Simulation summary

1. β-phase Ga2O3 (C2/m) at a doping level of 3.2×10²¹ cm⁻³ (P substituting for 8.33% of the Ga atoms), periodic array of neutral dopants, site beside 4 O, at the undoped r2SCAN lattice, site symmetry m: DFT (r2SCAN) (remark: not checked against measurements; another form is close in energy, and other methods may prefer it) average bond length around P 1.992 Å, smallest interatomic separation between P and its nearest neighbors (NN) 1.568 Å, longest first-neighbour distance around the phosphorus atom 3.146 Å, magnitude of the P off-centring from the lattice site 1.08 Å, mean nearest-neighbour distance at the substitution site in the pristine host 1.847 Å, mean lattice strain Δa/a on cell relaxation 0.227 %